Within DFT-r2SCAN, an Al1 La3 Mn1 S7(10-10) slab [P6₃, no. 173] (S termination above S and La) is found to have a specific surface energy of 0.81 J/m2. The (10-11) surface of Ti2InN [P63/mmc] (ending in half a plane of N over In) was studied in DFT-r2SCAN, where its specific surface energy equals 1.66 J/m2.